Simulation summary

Ta5Si3N [P63/mcm], dilute limit of Cr doping by r²SCAN -> solution enthalpy ΔH_sol of chromium -0.16 eV, solution energy of Cr at the solubility limit -0.05 eV, Cr impurity relaxation volume Ω_rel -5.0 Å³
Ni4Co25 [I-43m], dilute limit of Cr doping by r²SCAN -> solution enthalpy ΔH_sol of chromium -0.12 eV, solution energy of Cr at the solubility limit -0.12 eV, Cr impurity relaxation volume Ω_rel 2.9 Å³
Zr3N2 [R-3c], dilute limit of Cr doping by r²SCAN -> solution enthalpy ΔH_sol of chromium 2.21 eV, solution energy of Cr at the solubility limit 2.21 eV, Cr impurity relaxation volume Ω_rel -6.1 Å³
W2N [P63/mmc], dilute Cr solute by PBEsol -> solution enthalpy ΔH_sol of chromium -0.06 eV, Cr impurity relaxation volume Ω_rel -3.7 Å³
Co7Pt [Fm-3m], dilute Cr solute by r²SCAN -> solution enthalpy ΔH_sol of chromium 0.60 eV, solution energy of Cr at the solubility limit 1.08 eV, Cr impurity relaxation volume Ω_rel 1.7 Å³
Co13Ga3 [Amm2], dilute Cr solute by r²SCAN -> solution enthalpy ΔH_sol of chromium 0.38 eV, solution energy of Cr at the solubility limit 0.38 eV, Cr impurity relaxation volume Ω_rel 0.3 Å³
Ti2CN [R-3m], dilute limit of Cr doping by r²SCAN -> solution enthalpy ΔH_sol of chromium 0.34 eV, solution energy of Cr at the solubility limit 0.34 eV, Cr impurity relaxation volume Ω_rel -1.5 Å³
MAX-phase GaZr2C, dilute limit of Cr doping by r²SCAN -> solution enthalpy ΔH_sol of chromium 1.23 eV, solution energy of Cr at the solubility limit 1.23 eV, Cr impurity relaxation volume Ω_rel -9.1 Å³
Co3Ir7 [C2/m], dilute Cr solute by r²SCAN -> solution enthalpy ΔH_sol of chromium -0.87 eV, solution energy of Cr at the solubility limit 0.25 eV, Cr impurity relaxation volume Ω_rel 0.9 Å³